Relaxed structures from a DFT study of these cases:
- an inhibitor layer of benzaldehyde (bound by benzaldehyde → benzaldehyde*) on bare TiN(100)
- a full inhibitor layer of benzaldehyde (bound by benzaldehyde → benzaldehyde*) on bare TiN(100)

They can include metastable forms and reference structures, such as a clean host or a free molecule. Learned potentials proposed many of the starting structures, and made any amorphous part.

A slab (C21H18N80O3Ti80), relaxed in r2SCAN+rVV10 with the first 80 atoms held:
202
Lattice="13.3585 0 0 0 13.3585 0 0 0 27.5" pbc="T T F"
N 0 0 6
N 6.679 0 6
Ti 4.676 0.668 6
Ti 11.355 0.668 6
N 2.672 1.336 6
N 9.351 1.336 6
Ti 0.668 2.004 6
Ti 7.347 2.004 6
N 5.343 2.672 6
N 12.023 2.672 6
Ti 3.34 3.34 6
Ti 10.019 3.34 6
N 1.336 4.008 6
N 8.015 4.008 6
Ti 6.011 4.676 6
Ti 12.691 4.676 6
N 4.008 5.343 6
N 10.687 5.343 6
Ti 2.004 6.011 6
Ti 8.683 6.011 6
N 0 6.679 6
N 6.679 6.679 6
Ti 4.676 7.347 6
Ti 11.355 7.347 6
N 2.672 8.015 6
N 9.351 8.015 6
Ti 0.668 8.683 6
Ti 7.347 8.683 6
N 5.343 9.351 6
N 12.023 9.351 6
Ti 3.34 10.019 6
Ti 10.019 10.019 6
N 1.336 10.687 6
N 8.015 10.687 6
Ti 6.011 11.355 6
Ti 12.691 11.355 6
N 4.008 12.023 6
N 10.687 12.023 6
Ti 2.004 12.691 6
Ti 8.683 12.691 6
Ti 0 0 8.112
Ti 6.679 0 8.112
N 4.676 0.668 8.112
N 11.355 0.668 8.112
Ti 2.672 1.336 8.112
Ti 9.351 1.336 8.112
N 0.668 2.004 8.112
N 7.347 2.004 8.112
Ti 5.343 2.672 8.112
Ti 12.023 2.672 8.112
N 3.34 3.34 8.112
N 10.019 3.34 8.112
Ti 1.336 4.008 8.112
Ti 8.015 4.008 8.112
N 6.011 4.676 8.112
N 12.691 4.676 8.112
Ti 4.008 5.343 8.112
Ti 10.687 5.343 8.112
N 2.004 6.011 8.112
N 8.683 6.011 8.112
Ti 0 6.679 8.112
Ti 6.679 6.679 8.112
N 4.676 7.347 8.112
N 11.355 7.347 8.112
Ti 2.672 8.015 8.112
Ti 9.351 8.015 8.112
N 0.668 8.683 8.112
N 7.347 8.683 8.112
Ti 5.343 9.351 8.112
Ti 12.023 9.351 8.112
N 3.34 10.019 8.112
N 10.019 10.019 8.112
Ti 1.336 10.687 8.112
Ti 8.015 10.687 8.112
N 6.011 11.355 8.112
N 12.691 11.355 8.112
Ti 4.008 12.023 8.112
Ti 10.687 12.023 8.112
N 2.004 12.691 8.112
N 8.683 12.691 8.112
N -0.001 0.002 10.24
Ti 4.684 0.665 10.221
Ti 11.36 0.694 10.221
N 2.67 1.336 10.239
N 9.352 1.337 10.244
Ti 0.649 2.008 10.218
Ti 7.351 2.004 10.227
N 5.348 2.669 10.239
Ti 3.347 3.337 10.222
Ti 10.046 3.358 10.24
N 1.333 4.009 10.243
N 8.024 4.014 10.249
Ti 6.011 4.673 10.224
Ti 12.667 4.672 10.235
N 4.005 5.344 10.239
Ti 1.994 6.017 10.229
Ti 8.705 6.027 10.228
N 6.681 6.679 10.244
Ti 11.343 7.331 10.236
Ti 4.67 7.35 10.225
N 2.67 8.016 10.24
Ti 0.667 8.676 10.217
Ti 7.367 8.692 10.207
N 12.019 9.348 10.245
N 5.341 9.35 10.247
Ti 3.333 10.019 10.224
Ti 9.995 10.001 10.21
N 1.333 10.688 10.24
Ti 6.028 11.343 10.231
Ti 12.691 11.357 10.221
N 4.013 12.02 10.242
N 10.686 12.023 10.242
Ti 2.005 12.693 10.222
Ti 8.677 12.67 10.222
N 6.684 13.355 10.244
N 12.024 2.676 10.258
N 10.686 5.346 10.275
N 13.351 6.678 10.254
N 9.355 8.013 10.275
N 8.015 10.681 10.258
Ti 2.679 1.332 12.228
Ti 9.349 1.337 12.231
Ti 5.345 2.667 12.234
Ti 1.339 4.002 12.228
Ti 8.007 4.012 12.237
Ti 4.007 5.343 12.232
Ti 6.654 6.694 12.247
Ti 2.671 8.022 12.244
N 7.309 8.657 12.211
Ti 12.035 9.365 12.242
Ti 1.339 10.686 12.238
Ti 4.006 12.021 12.234
Ti 10.686 12.029 12.225
Ti 6.684 13.349 12.24
Ti 0.006 13.353 12.232
N 0.69 1.995 12.349
N 12.714 4.68 12.318
Ti 0.024 6.691 12.304
N 11.349 7.371 12.328
N 0.663 8.695 12.324
Ti 5.322 9.357 12.261
N 10.055 10.056 12.277
N 11.349 0.648 12.359
N 4.679 0.665 12.39
N 7.348 2.002 12.391
Ti 12.033 2.642 12.404
N 3.342 3.335 12.388
N 10.005 3.329 12.373
N 6.009 4.675 12.392
Ti 10.703 5.324 12.441
N 2.011 6.002 12.372
N 8.667 6.017 12.353
N 4.665 7.348 12.361
N 3.335 10.023 12.381
Ti 8.006 10.663 12.395
N 6.012 11.353 12.385
N 12.693 11.358 12.385
N 2.007 12.692 12.39
N 8.685 12.681 12.396
Ti 9.365 8.019 12.504
O 9.064 8.567 14.254
O 12.133 2.712 14.405
O 10.731 5.44 14.437
C 8.18 9.625 14.488
H 13.34 5.642 14.73
C 13.278 6.712 14.904
H 2.043 6.997 14.907
H 7.451 7.058 14.881
C 6.898 9.135 15.002
C 1.079 7.468 15.078
C 6.641 7.748 15.111
H 8.629 10.391 15.139
C 10.825 6.5 15.178
H 10.355 3.216 15.269
C 11.448 3.216 15.342
C 12.01 7.255 15.271
H 6.023 11.082 15.292
C 5.861 10.011 15.376
C 1.018 8.801 15.469
C 5.44 7.276 15.632
H 1.923 9.385 15.57
H 5.291 6.206 15.739
H 9.924 6.86 15.672
C 11.966 8.617 15.666
C 13.12 9.373 15.732
H 11.002 9.056 15.898
C 4.667 9.53 15.892
H 0.672 3.043 16.045
C 4.446 8.159 16.033
H 13.057 10.417 16.022
H 3.907 10.237 16.21
C 12.06 3.772 16.508
H 3.525 7.796 16.47
C 0.088 3.645 16.733
H 10.226 4.648 17.223
C 11.293 4.553 17.39
C 0.676 4.277 17.807
H 1.741 4.172 17.981
C 11.897 5.191 18.464
C 13.264 5.06 18.674
H 11.302 5.801 19.133
H 0.376 5.563 19.511

A slab (C28H24N80O4Ti80, net moment 1.8 μB), relaxed in r2SCAN+rVV10 with the first 80 atoms held:
216
Lattice="13.3585 0 0 0 13.3585 0 0 0 27.5" pbc="T T F"
N 0 0 6
N 6.679 0 6
Ti 4.676 0.668 6
Ti 11.355 0.668 6
N 2.672 1.336 6
N 9.351 1.336 6
Ti 0.668 2.004 6
Ti 7.347 2.004 6
N 5.343 2.672 6
N 12.023 2.672 6
Ti 3.34 3.34 6
Ti 10.019 3.34 6
N 1.336 4.008 6
N 8.015 4.008 6
Ti 6.011 4.676 6
Ti 12.691 4.676 6
N 4.008 5.343 6
N 10.687 5.343 6
Ti 2.004 6.011 6
Ti 8.683 6.011 6
N 0 6.679 6
N 6.679 6.679 6
Ti 4.676 7.347 6
Ti 11.355 7.347 6
N 2.672 8.015 6
N 9.351 8.015 6
Ti 0.668 8.683 6
Ti 7.347 8.683 6
N 5.343 9.351 6
N 12.023 9.351 6
Ti 3.34 10.019 6
Ti 10.019 10.019 6
N 1.336 10.687 6
N 8.015 10.687 6
Ti 6.011 11.355 6
Ti 12.691 11.355 6
N 4.008 12.023 6
N 10.687 12.023 6
Ti 2.004 12.691 6
Ti 8.683 12.691 6
Ti 0 0 8.112
Ti 6.679 0 8.112
N 4.676 0.668 8.112
N 11.355 0.668 8.112
Ti 2.672 1.336 8.112
Ti 9.351 1.336 8.112
N 0.668 2.004 8.112
N 7.347 2.004 8.112
Ti 5.343 2.672 8.112
Ti 12.023 2.672 8.112
N 3.34 3.34 8.112
N 10.019 3.34 8.112
Ti 1.336 4.008 8.112
Ti 8.015 4.008 8.112
N 6.011 4.676 8.112
N 12.691 4.676 8.112
Ti 4.008 5.343 8.112
Ti 10.687 5.343 8.112
N 2.004 6.011 8.112
N 8.683 6.011 8.112
Ti 0 6.679 8.112
Ti 6.679 6.679 8.112
N 4.676 7.347 8.112
N 11.355 7.347 8.112
Ti 2.672 8.015 8.112
Ti 9.351 8.015 8.112
N 0.668 8.683 8.112
N 7.347 8.683 8.112
Ti 5.343 9.351 8.112
Ti 12.023 9.351 8.112
N 3.34 10.019 8.112
N 10.019 10.019 8.112
Ti 1.336 10.687 8.112
Ti 8.015 10.687 8.112
N 6.011 11.355 8.112
N 12.691 11.355 8.112
Ti 4.008 12.023 8.112
Ti 10.687 12.023 8.112
N 2.004 12.691 8.112
N 8.683 12.691 8.112
Ti 4.669 0.649 10.246
Ti 11.348 0.649 10.246
N 2.678 1.338 10.241
N 9.358 1.338 10.241
Ti 0.68 2.005 10.204
Ti 7.36 2.005 10.204
N 5.34 2.666 10.242
N 12.019 2.666 10.242
Ti 3.333 3.351 10.218
Ti 10.012 3.351 10.218
Ti 5.993 4.683 10.235
Ti 12.672 4.683 10.235
Ti 2.015 5.988 10.219
Ti 8.694 5.988 10.219
N 6.678 6.676 10.248
N 13.357 6.676 10.248
Ti 4.662 7.328 10.226
Ti 11.341 7.328 10.226
N 2.666 8.017 10.245
N 9.346 8.017 10.245
Ti 0.653 8.684 10.234
Ti 7.332 8.684 10.234
N 5.345 9.347 10.249
N 12.024 9.347 10.249
Ti 3.372 10.04 10.225
Ti 10.051 10.04 10.225
N 1.339 10.686 10.242
N 8.019 10.686 10.242
Ti 5.999 11.366 10.231
Ti 12.678 11.366 10.231
Ti 2.018 12.691 10.232
Ti 8.697 12.691 10.232
N 0.006 0.001 10.256
N 6.685 0.001 10.256
N 1.326 4.009 10.251
N 8.005 4.009 10.251
N 4.004 5.339 10.277
N 10.683 5.339 10.277
N 4.011 12.024 10.272
N 10.69 12.024 10.272
Ti 5.357 2.668 12.247
Ti 12.037 2.668 12.247
N 3.344 3.316 12.247
N 10.023 3.316 12.247
Ti 6.65 6.685 12.241
Ti 13.329 6.685 12.241
Ti 2.674 8.009 12.234
Ti 9.354 8.009 12.234
Ti 1.349 10.682 12.227
Ti 8.028 10.682 12.227
Ti 0.011 0.023 12.31
Ti 6.691 0.023 12.31
Ti 2.665 1.337 12.299
Ti 9.344 1.337 12.299
N 0.665 2.002 12.253
N 7.344 2.002 12.253
Ti 1.312 3.989 12.343
Ti 7.991 3.989 12.343
N 1.984 6.047 12.28
N 8.664 6.047 12.28
Ti 5.353 9.345 12.289
Ti 12.032 9.345 12.289
N 3.338 10.003 12.311
N 10.017 10.003 12.311
N 6.041 11.357 12.347
N 12.72 11.357 12.347
N 2.008 12.678 12.321
N 8.687 12.678 12.321
N 4.681 0.677 12.386
N 11.36 0.677 12.386
N 5.995 4.681 12.39
N 12.675 4.681 12.39
N 4.656 7.334 12.361
N 11.335 7.334 12.361
N 0.678 8.683 12.373
N 7.357 8.683 12.373
Ti 3.984 5.308 12.532
Ti 10.663 5.308 12.532
Ti 4.033 12.039 12.45
Ti 10.713 12.039 12.45
O 3.465 4.94 14.37
O 10.144 4.94 14.37
O 3.936 11.858 14.416
O 10.615 11.858 14.416
C 2.177 4.611 14.589
C 8.856 4.611 14.589
H 5.925 10.332 14.662
H 12.604 10.333 14.662
C 2.448 2.111 14.785
C 9.127 2.111 14.785
H 3.524 2.208 14.84
H 10.203 2.208 14.84
C 1.661 3.326 14.813
C 8.34 3.326 14.813
H 1.515 5.449 14.831
H 8.194 5.449 14.83
C 0.45 0.712 14.938
C 7.13 0.712 14.938
C 1.854 0.864 14.88
C 8.533 0.864 14.88
H 2.499 13.354 14.928
H 9.179 13.354 14.928
H 0.345 8.135 15.016
H 7.025 8.134 15.016
C 5.346 9.468 14.973
C 12.025 9.468 14.973
C 6.367 1.889 15.14
C 13.046 1.89 15.14
C 0.25 3.143 15.078
C 6.929 3.143 15.078
C 3.35 10.905 15.087
C 10.029 10.905 15.087
H 0.009 13.1 15.148
H 6.688 13.1 15.148
C 5.969 8.247 15.241
C 12.648 8.247 15.241
H 6.31 4.018 15.251
H 12.989 4.018 15.251
C 3.982 9.667 15.329
C 10.661 9.667 15.33
H 5.319 1.791 15.399
H 11.998 1.791 15.399
H 2.337 11.081 15.471
H 9.016 11.081 15.471
C 5.26 7.192 15.797
C 11.939 7.192 15.797
C 3.282 8.579 15.909
C 9.961 8.579 15.909
H 5.742 6.242 15.992
H 12.421 6.242 15.992
C 3.907 7.37 16.125
C 10.586 7.37 16.125
H 2.247 8.721 16.205
H 8.926 8.721 16.205
H 3.354 6.546 16.56
H 10.033 6.546 16.559

A slab (C35H30N80O5Ti80), relaxed in r2SCAN+rVV10 with the first 80 atoms held:
230
Lattice="13.3585 0 0 0 13.3585 0 0 0 27.5" pbc="T T F"
N 0 0 6
N 6.679 0 6
Ti 4.676 0.668 6
Ti 11.355 0.668 6
N 2.672 1.336 6
N 9.351 1.336 6
Ti 0.668 2.004 6
Ti 7.347 2.004 6
N 5.343 2.672 6
N 12.023 2.672 6
Ti 3.34 3.34 6
Ti 10.019 3.34 6
N 1.336 4.008 6
N 8.015 4.008 6
Ti 6.011 4.676 6
Ti 12.691 4.676 6
N 4.008 5.343 6
N 10.687 5.343 6
Ti 2.004 6.011 6
Ti 8.683 6.011 6
N 0 6.679 6
N 6.679 6.679 6
Ti 4.676 7.347 6
Ti 11.355 7.347 6
N 2.672 8.015 6
N 9.351 8.015 6
Ti 0.668 8.683 6
Ti 7.347 8.683 6
N 5.343 9.351 6
N 12.023 9.351 6
Ti 3.34 10.019 6
Ti 10.019 10.019 6
N 1.336 10.687 6
N 8.015 10.687 6
Ti 6.011 11.355 6
Ti 12.691 11.355 6
N 4.008 12.023 6
N 10.687 12.023 6
Ti 2.004 12.691 6
Ti 8.683 12.691 6
Ti 0 0 8.112
Ti 6.679 0 8.112
N 4.676 0.668 8.112
N 11.355 0.668 8.112
Ti 2.672 1.336 8.112
Ti 9.351 1.336 8.112
N 0.668 2.004 8.112
N 7.347 2.004 8.112
Ti 5.343 2.672 8.112
Ti 12.023 2.672 8.112
N 3.34 3.34 8.112
N 10.019 3.34 8.112
Ti 1.336 4.008 8.112
Ti 8.015 4.008 8.112
N 6.011 4.676 8.112
N 12.691 4.676 8.112
Ti 4.008 5.343 8.112
Ti 10.687 5.343 8.112
N 2.004 6.011 8.112
N 8.683 6.011 8.112
Ti 0 6.679 8.112
Ti 6.679 6.679 8.112
N 4.676 7.347 8.112
N 11.355 7.347 8.112
Ti 2.672 8.015 8.112
Ti 9.351 8.015 8.112
N 0.668 8.683 8.112
N 7.347 8.683 8.112
Ti 5.343 9.351 8.112
Ti 12.023 9.351 8.112
N 3.34 10.019 8.112
N 10.019 10.019 8.112
Ti 1.336 10.687 8.112
Ti 8.015 10.687 8.112
N 6.011 11.355 8.112
N 12.691 11.355 8.112
Ti 4.008 12.023 8.112
Ti 10.687 12.023 8.112
N 2.004 12.691 8.112
N 8.683 12.691 8.112
Ti 4.687 0.65 10.207
Ti 11.377 0.692 10.237
N 2.672 1.343 10.243
Ti 0.642 2.003 10.227
Ti 7.352 2.01 10.223
N 5.345 2.672 10.24
Ti 3.343 3.342 10.24
N 1.331 4.01 10.237
Ti 6.044 4.681 10.214
Ti 12.657 4.652 10.214
N 4.013 5.341 10.242
Ti 2.009 6.017 10.22
Ti 8.687 5.984 10.246
N 6.686 6.683 10.247
N 13.351 6.677 10.237
Ti 4.674 7.334 10.225
Ti 11.324 7.347 10.222
N 2.667 8.021 10.24
Ti 0.647 8.698 10.231
Ti 7.379 8.674 10.229
N 5.352 9.352 10.245
Ti 3.339 10.026 10.234
Ti 10.039 10.004 10.212
N 1.33 10.689 10.25
N 8.018 10.687 10.243
Ti 6.01 11.377 10.215
Ti 2.006 12.698 10.21
Ti 8.672 12.69 10.241
N 6.683 0.006 10.274
N 9.355 1.338 10.257
N 12.016 2.672 10.268
Ti 10.016 3.353 10.256
N 8.021 4.001 10.262
N 10.68 5.339 10.269
N 9.348 8.004 10.272
N 12.018 9.348 10.267
Ti 12.678 11.355 10.26
N 4.007 12.02 10.251
N 10.687 12.034 10.261
N 0.002 13.356 10.254
N 4.657 0.698 12.235
Ti 9.352 1.32 12.244
Ti 5.345 2.691 12.234
Ti 1.35 4.01 12.218
N 5.983 4.709 12.227
Ti 0.009 6.694 12.221
Ti 2.677 8.016 12.234
Ti 5.342 9.345 12.224
N 9.99 10.05 12.21
Ti 0.035 0.009 12.307
Ti 2.692 1.34 12.292
N 0.668 2.028 12.324
N 7.342 1.98 12.333
N 10.03 3.306 12.313
N 12.715 4.681 12.278
Ti 3.998 5.349 12.28
N 8.668 6.01 12.332
Ti 6.664 6.688 12.287
N 11.384 7.321 12.259
N 4.671 7.352 12.333
Ti 1.328 10.681 12.269
Ti 8.033 10.704 12.256
N 6.035 11.326 12.287
Ti 3.974 12.018 12.347
Ti 10.711 12.038 12.301
N 2.005 12.691 12.263
N 11.364 0.674 12.366
N 3.34 3.339 12.394
N 1.996 6.014 12.377
N 0.658 8.68 12.406
N 7.348 8.683 12.372
Ti 11.99 9.349 12.421
N 3.35 10.01 12.39
N 12.695 11.347 12.387
N 8.672 12.697 12.366
Ti 6.644 0.001 12.511
Ti 10.682 5.324 12.53
Ti 9.348 7.992 12.532
Ti 12.047 2.68 12.613
Ti 7.92 3.962 12.699
O 10.733 5.27 14.316
O 9.851 8.254 14.277
H 13.146 5.828 14.384
O 6.045 13.263 14.357
O 12.089 2.836 14.457
C 10.878 9.192 14.499
O 8.246 3.819 14.555
C 5.014 12.43 14.581
C 6.894 3.747 14.686
C 3.17 0.781 14.793
H 5.285 11.392 14.804
C 3.684 12.785 14.824
C 1.81 1.019 14.882
H 3.88 1.598 14.858
H 1.45 2.042 14.919
C 10.29 10.477 14.914
H 12.108 11.622 14.856
H 6.475 2.774 14.965
C 6.139 4.923 14.967
C 6.723 6.218 14.995
H 7.806 6.308 14.955
C 11.038 11.667 15.006
C 0.864 13.332 14.955
H 4.247 3.877 15.075
C 4.728 4.851 15.083
H 8.316 9.667 15.137
C 2.714 11.754 15.112
H 13.191 0.222 15.177
H 10.174 2.855 15.163
H 11.622 8.803 15.211
C 8.9 10.58 15.157
C 1.369 12.024 15.176
C 3.965 5.982 15.344
C 5.938 7.344 15.269
H 1.417 7.471 15.333
H 3.076 10.748 15.303
H 11.05 0.412 15.441
C 13.117 6.114 15.433
H 6.43 8.307 15.363
H 0.688 11.22 15.44
C 10.439 12.878 15.366
C 11.174 3.202 15.454
H 2.899 5.868 15.501
C 4.563 7.24 15.461
C 10.995 4.754 15.568
C 8.324 11.78 15.552
C 9.079 12.945 15.642
H 3.968 8.115 15.7
H 7.27 11.814 15.792
H 8.613 0.523 15.923
C 0.681 6.997 15.976
H 10.101 4.875 16.198
C 12.113 5.546 16.212
H 0.273 2.712 16.541
C 11.511 2.629 16.804
C 12.828 2.453 17.217
C 0.644 7.288 17.334
H 9.448 2.465 17.369
C 12.095 5.831 17.577
C 10.476 2.323 17.687
H 1.358 7.98 17.765
C 13.04 6.683 18.135
H 11.321 5.397 18.2
C 13.108 1.956 18.483
H 0.78 1.814 18.79
C 10.754 1.834 18.957
H 13.007 6.898 19.197
C 12.072 1.644 19.356
H 9.941 1.591 19.631
H 12.29 1.251 20.342

A slab (C42H36N80O6Ti80, net moment 0.1 μB), relaxed in r2SCAN+rVV10 with the first 80 atoms held:
244
Lattice="13.3585 0 0 0 13.3585 0 0 0 27.5" pbc="T T F"
N 0 0 6
N 6.679 0 6
Ti 4.676 0.668 6
Ti 11.355 0.668 6
N 2.672 1.336 6
N 9.351 1.336 6
Ti 0.668 2.004 6
Ti 7.347 2.004 6
N 5.343 2.672 6
N 12.023 2.672 6
Ti 3.34 3.34 6
Ti 10.019 3.34 6
N 1.336 4.008 6
N 8.015 4.008 6
Ti 6.011 4.676 6
Ti 12.691 4.676 6
N 4.008 5.343 6
N 10.687 5.343 6
Ti 2.004 6.011 6
Ti 8.683 6.011 6
N 0 6.679 6
N 6.679 6.679 6
Ti 4.676 7.347 6
Ti 11.355 7.347 6
N 2.672 8.015 6
N 9.351 8.015 6
Ti 0.668 8.683 6
Ti 7.347 8.683 6
N 5.343 9.351 6
N 12.023 9.351 6
Ti 3.34 10.019 6
Ti 10.019 10.019 6
N 1.336 10.687 6
N 8.015 10.687 6
Ti 6.011 11.355 6
Ti 12.691 11.355 6
N 4.008 12.023 6
N 10.687 12.023 6
Ti 2.004 12.691 6
Ti 8.683 12.691 6
Ti 0 0 8.112
Ti 6.679 0 8.112
N 4.676 0.668 8.112
N 11.355 0.668 8.112
Ti 2.672 1.336 8.112
Ti 9.351 1.336 8.112
N 0.668 2.004 8.112
N 7.347 2.004 8.112
Ti 5.343 2.672 8.112
Ti 12.023 2.672 8.112
N 3.34 3.34 8.112
N 10.019 3.34 8.112
Ti 1.336 4.008 8.112
Ti 8.015 4.008 8.112
N 6.011 4.676 8.112
N 12.691 4.676 8.112
Ti 4.008 5.343 8.112
Ti 10.687 5.343 8.112
N 2.004 6.011 8.112
N 8.683 6.011 8.112
Ti 0 6.679 8.112
Ti 6.679 6.679 8.112
N 4.676 7.347 8.112
N 11.355 7.347 8.112
Ti 2.672 8.015 8.112
Ti 9.351 8.015 8.112
N 0.668 8.683 8.112
N 7.347 8.683 8.112
Ti 5.343 9.351 8.112
Ti 12.023 9.351 8.112
N 3.34 10.019 8.112
N 10.019 10.019 8.112
Ti 1.336 10.687 8.112
Ti 8.015 10.687 8.112
N 6.011 11.355 8.112
N 12.691 11.355 8.112
Ti 4.008 12.023 8.112
Ti 10.687 12.023 8.112
N 2.004 12.691 8.112
N 8.683 12.691 8.112
N 6.685 0 10.236
N 13.356 0.004 10.246
Ti 4.663 0.679 10.206
Ti 11.339 0.669 10.246
N 2.667 1.339 10.239
Ti 0.658 2.001 10.227
Ti 7.344 2.026 10.236
Ti 3.366 3.326 10.206
N 1.334 4.007 10.236
Ti 6.027 4.654 10.24
Ti 12.661 4.674 10.223
N 4.011 5.342 10.24
Ti 1.989 6.02 10.226
Ti 8.681 5.977 10.224
N 6.682 6.668 10.25
N 13.356 6.682 10.242
Ti 4.683 7.347 10.223
Ti 11.363 7.325 10.223
N 2.673 8.016 10.241
N 9.355 8.013 10.242
Ti 0.671 8.693 10.23
Ti 7.345 8.671 10.228
N 5.342 9.347 10.239
N 12.024 9.352 10.246
Ti 3.336 10.021 10.233
Ti 10.026 10.049 10.224
N 8.017 10.688 10.238
Ti 6.007 11.344 10.233
Ti 12.685 11.372 10.231
N 4.013 12.022 10.237
Ti 2.015 12.686 10.198
Ti 8.719 12.7 10.226
N 9.346 1.341 10.264
N 5.346 2.668 10.276
N 12.017 2.668 10.26
Ti 10.017 3.333 10.259
N 8.016 4 10.282
N 10.681 5.339 10.267
N 1.333 10.69 10.252
N 10.695 12.028 10.275
N 4.682 0.639 12.249
Ti 1.338 4.012 12.208
Ti 4.009 5.352 12.226
Ti 2.665 8.017 12.242
Ti 9.361 8.02 12.221
Ti 5.343 9.346 12.24
Ti 12.035 9.354 12.236
Ti 8.013 10.669 12.245
N 2.009 12.69 12.236
Ti 6.663 13.342 12.205
Ti 0.022 0.003 12.264
N 11.371 0.665 12.348
Ti 2.652 1.314 12.319
N 0.683 2.019 12.346
N 7.31 1.978 12.339
N 3.327 3.373 12.269
N 12.708 4.686 12.309
N 8.676 6.026 12.301
Ti 0.01 6.694 12.282
Ti 6.667 6.701 12.29
N 11.36 7.373 12.315
N 10.019 9.995 12.345
Ti 1.359 10.706 12.316
N 12.707 11.353 12.333
Ti 4.001 12.019 12.291
N 8.666 12.672 12.303
Ti 9.353 1.327 12.414
Ti 12.043 2.665 12.381
N 10.026 3.348 12.356
N 5.982 4.661 12.35
Ti 10.687 5.343 12.422
N 2.009 6.005 12.378
N 4.667 7.343 12.361
N 0.672 8.696 12.378
N 7.357 8.682 12.37
N 3.349 10.002 12.359
N 6.012 11.353 12.393
Ti 5.303 2.64 12.508
Ti 8.007 4.011 12.467
Ti 10.705 12.016 12.489
O 9.252 1.225 14.37
O 4.779 2.29 14.382
O 12.146 2.821 14.446
O 7.904 4 14.415
O 10.658 5.585 14.364
H 8.185 11.797 14.383
O 10.735 11.888 14.392
H 13.155 5.608 14.505
C 3.494 1.974 14.598
H 7.833 6.564 14.556
C 2.945 0.702 14.791
H 2.826 2.821 14.791
C 3.706 12.823 14.814
H 6.671 8.724 14.926
C 1.654 11.481 14.856
C 3.063 11.6 14.891
H 4.781 12.897 14.94
C 1.511 0.558 14.981
H 7.293 1.179 14.957
H 10.238 3.268 14.983
H 2.006 6.611 15.033
C 6.832 6.592 14.98
C 13.222 6.572 15.005
H 3.66 10.697 14.994
C 0.904 12.685 15.002
H 0.91 1.454 15.105
H 1.187 10.523 15.061
C 10.763 6.598 15.166
C 6.195 7.801 15.236
H 13.187 12.626 15.156
C 8.349 1.111 15.259
C 11.295 3.265 15.256
C 6.944 4.145 15.276
H 5.961 11.238 15.317
C 1.097 7.099 15.371
C 8.093 11.318 15.355
C 6.292 5.376 15.486
C 12.019 7.156 15.49
H 9.854 6.998 15.629
C 10.55 11.425 15.579
H 6.605 3.262 15.818
C 4.988 7.836 15.929
C 6.851 11.066 15.912
H 4.507 8.785 16.135
C 9.276 11.104 16.104
C 5.073 5.434 16.202
C 1.173 8.225 16.183
H 11.433 11.283 16.208
H 10.788 0.861 16.328
C 12.118 8.298 16.318
H 0.393 3.354 16.408
C 4.434 6.639 16.409
H 2.136 8.638 16.462
C 8.66 0.952 16.637
C 11.647 3.775 16.556
H 4.649 4.51 16.584
H 11.205 8.748 16.694
C 13.35 8.819 16.653
C 12.97 3.786 17.024
H 9.613 4.334 16.963
H 3.502 6.662 16.963
C 9.998 0.836 17.069
C 6.74 10.607 17.221
H 6.593 0.955 17.256
C 10.632 4.347 17.337
H 0.051 9.695 17.291
C 9.144 10.621 17.427
C 7.624 0.889 17.592
H 5.766 10.426 17.659
C 7.901 10.381 17.971
H 10.038 10.476 18.026
C 13.265 4.355 18.248
C 10.282 0.692 18.415
H 0.928 4.367 18.608
C 10.935 4.919 18.561
H 11.313 0.618 18.742
C 7.92 0.737 18.931
C 12.25 4.927 19.017
H 7.821 10.029 18.993
H 10.149 5.364 19.16
C 9.25 0.641 19.351
H 7.119 0.688 19.659
H 12.488 5.38 19.972
H 9.478 0.527 20.403
